| compound | symmetry | system | method | result |
|---|---|---|---|---|
| Mn3RuAl4 | Pmma | - | r2SCAN | formation energy -0.42 eV/atom |
| Ti2CdN | P6_3/mmc | (10-11) facet | r2SCAN | surface energy 1.88 J/m2 |
| Ag2BeSnS4 | I-42m | - | HSE06 | calculated least direct gap 1.46 eV; calculated band gap with spin-orbit coupling 1.46 eV |
| La9Ni5O19 | Fmm2 | - | a learned potential, on slabs that it relaxed and DFT didn't | mean surface energy of the equilibrium shape, from slabs that a learned potential relaxed and DFT didn't 1.272 J/m²; share of the equilibrium shape on its main form of face, from slabs that a learned potential relaxed and DFT didn't 28 %; flatness of the equilibrium shape, from slabs that a learned potential relaxed and DFT didn't 1.01; elongation of the equilibrium shape, from slabs that a learned potential relaxed and DFT didn't 1.01; sphericity of the equilibrium shape, from slabs that a learned potential relaxed and DFT didn't 0.95 |
| ScZr4N5 | Immm | (010) facet | r2SCAN | work function 2.06 eV |
| La3Bi2Te | Immm | - | r2SCAN | shear modulus 30 GPa; Young's modulus 75 GPa |
| La8Ge5S | I-4 | - | r2SCAN | shear modulus 26 GPa; Young's modulus 67 GPa |
| Na6MgTi3Si2O8(PO4)4 | P1 | - | r2SCAN | volume 12.0 Å³/atom |
| NbGeSb | P4/nmm | - | r2SCAN | calculated band gap 0.00 eV |
| TiTaAl6 | P4/mmm | - | r2SCAN | volume 15.7 Å³/atom |
| Ca2AgAu2 | Immm | (011) facet | r2SCAN | work function 2.91 eV |
| RaGe7N10 | Pc | - | G0W0 with spin-orbit coupling | calculated band gap 4.08 eV |
| MnSc3O6 | R-3 | - | r2SCAN | volume 11.5 Å³/atom |
| wolframite-type ScNbO4 | P2/c | (010) surface | r2SCAN | ionization energy 7.33 eV |
| Hf5Al3N | P6_3/mcm | - | r2SCAN | shear modulus 91 GPa; Young's modulus 224 GPa |
| LuNi4As | Cmmm | - | r2SCAN | density 10.04 g/cm³; energy above competing phases 77 meV/atom; cohesive energy 4.79 eV/atom; states at Fermi level 0.67 per eV per atom |